Simulation summary

Sn_5 on the (101) surface of α-cristobalite SiO2 bearing 4.9 F atoms per nm², lowest form found, unreacted with the surface by r2SCAN+rVV10 (remark: this method missed its lab check) => binding energy per atom against isolated adatoms (positive if bound) 2.27 eV, energy to detach one atom as an isolated adatom 3.00 eV, binding energy per atom against free atoms (positive if bound) 2.57 eV, energy to split into adsorbed clusters of 3 and 2 atoms 3.98 eV
aqueous conversion of [RuO3(OH)(H2O)]⁻ (trigonal bipyramidal, triplet) to [RuO2(OH)3]⁻ (trigonal bipyramidal, singlet), balanced by liquid water by PBE0-D3(BJ)/SMD//B3LYP-D4 with no outer waters (remark: not checked against measurements) => standard Gibbs energy change at 25 °C 17.3 kJ/mol
monoclinic HfO2 [P21/c], Sn on Hf's site next to a vacancy of O, charge +1, spin 1/2, on the O site with 3 Hf at a mean 2.08 Å, about C1 symmetry, nucleus: O with 2 Hf at 2.04 to 2.12 Å and 1 Sn at 2.07 Å, 2.07 Å from the atom with the most spin by DFT-HSE06 (remark: this charge is never the stable one) => net p spin on the atom (in its PAW sphere) 0.068 electrons
the gas-phase dissociation Ge(NHMe)(NEtMe) → Ge(NEtMe) + NHMe by r2SCAN-D4//ωB97X-D3(BJ) (remark: not checked against measurements) => bond dissociation energy at 0 K 3.09 eV
C15 Al2Y, r2SCAN structure by HSE06 + Boltzmann transport with a constant mean free path (remark: the same calculation in r2SCAN missed its lab check) => apparent carrier density from the size of the mean Hall coefficient at 295 K 2.47 ×10²² cm⁻³, Hall mobility at 295 K per nm of mean free path 1.39 cm²/(V s)
La-doped zinc-blende Al0.83Sc0.17N (4.17% of cations replaced), stress-free, one quasi-random Al38Sc8La2N48 cell by DFT (LDA) (remark: the same calculation in HSE06 missed its lab check) => computed band gap (counting any defect levels) 2.49 eV
beta-gallia [No. 12], Al_{Ga}–H_{i}, charge +1, on the Ga site with 6 O at 1.94 to 2.08 Å, atom: O with 1 H at 0.98 Å and 3 Ga at 1.94 to 2.14 Å, 1.0 Å from the defect by PBEsol ΔSCF on r2SCAN geometries (remark: such values missed their lab check) => core-level O 1s binding-energy shift (relative to the same site in the perfect crystal) 2.45 eV, core-level O 1s binding-energy shift (relative to the mean over O's sites in the perfect crystal) 2.23 eV
reaction H2O2 + SiF2(OH)(SiH3) → H2O + SiF2(OH)(OSiH3) in aqueous solution, undissociated molecules at 1 mol/L in pure water, no explicit solvent by ωB97M-V/C-PCM//B3LYP-D4 (remark: checked against only a few measurements) => Gibbs energy of reaction at 25 °C -540.7 kJ/mol